{"compound": "conversion of adsorbed Ru(acac)3 into adsorbed Ru(acac)2 plus adsorbed acac on Ru(0001) covered beforehand with 3.1 C2H5 per nm²", "system": "1.59 nm² cell, acac: acetylacetonate", "method": "RPBE//rev-vdW-DF2", "remark": "a lower path may have been missed; any barrier to entering the layer is left out; only an estimate, as no saddle converged", "transition-state level on the energy profile, with the gas-phase reactant as zero [eV]": 3.33}
{"compound": "the reaction Si2H6* → SiH3SiH2* + H* on Ir(211) precovered with 1.6 hfac per nm²", "system": "1.82 nm² cell, hfac: hexafluoroacetylacetonate", "method": "optB88-vdW//rev-vdW-DF2", "remark": "the same calculation in rev-vdW-DF2 missed its lab check on clean surfaces' barriers; any barrier to entering the layer is left out", "transition-state level on the energy profile, with the gas-phase reactant as zero [eV]": -0.35}
{"compound": "decomposition of surface-bound CH3CH(CH3)OH to surface-bound CH3C(CH3)OH and H on Mo(110) with 10.7 coadsorbed O atoms per nm²", "system": "surface cell area 1.12 nm²", "method": "r2SCAN+rVV10//rev-vdW-DF2", "remark": "the same calculation in rev-vdW-DF2 missed its lab check on clean surfaces' barriers; the layer has a lower arrangement that the search missed; any barrier to entering the layer is left out", "transition-state level on the energy profile, with the gas-phase reactant as zero [eV]": -0.09}